| crystal | space group | system | experimental value | method | remark | result |
|---|---|---|---|---|---|---|
| Mo-Ru compound MoRu | #187 | (11-20) face, 4.2 Å film | - | PBE | - | γ_surf 2.6 J/m^2 |
| YAP (YAlO3) | - | - | formation enthalpy = -1813.4 kJ/mol (perovskite, 298 K) | MACE-MPA-0 (machine-learned potential) | - | E_f -3.5 eV/atom |
| tetragonal γ-LiAlO2 | - | (001) face, 9.4 Å film | - | PBEsol | - | γ_surf 1.7 J/m^2 |
| InGaAlP3 (indium gallium aluminum phosphide) | #156 | - | - | r²SCAN | doubtful: it includes the strain energy of another functional's geometry | E_f -0.5 eV/atom |
| VSi2 | - | (0001) film, about 10 Å thick, with Mo for the outermost V | - | PBEsol | doubtful | ⟨d_NN⟩ 2.473 Å; thickness d from the bottommost to the topmost atom 8.597 Å; d_NN between a substituted site and the rest of the film 2.432 Å |
| HfNbVTiO8 | #47 | - | - | MACE-MPA-0 (machine-learned potential) | - | bulk modulus 192 GPa |
| MgCdS2 (magnesium cadmium sulfide) | #166 | (11-20) face, 7.6 Å film | - | PET-MAD-S 1.6 (machine-learned potential) | - | γ_surf 0.8 J/m^2 |
| ZnSnAs2 | P-4m2 | Bi substituting for Zn, 1 in 8 | - | PBEsol+D3 | doubtful: it includes the strain energy of another functional's geometry | energy of substitution 1.8 eV |
| ThPt2Si2 | P4/nmm | - | - | PBEsol | - | density of states N(E) averaged over approximately E_F ± 0.2 eV 0.330 states/eV per atom |
| Ti-Mo compound Ti2Mo5 | #12 | - | - | MACE-MPA-0 (machine-learned potential) | - | bulk modulus 241 GPa |
| hexagonal LiO | - | S incorporated on the O sublattice (S_O), 1 in 16 | - | PBE | - | energy of substitution 1.7 eV |
| Pb2CuTeO6 | #87 | F incorporated on the O sublattice (F_O) (1-fold site), 1 in 30 | - | PBEsol | - | total spin moment m_s of the cell 2 μ_B; largest on-site spin moment 0.516 μ_B |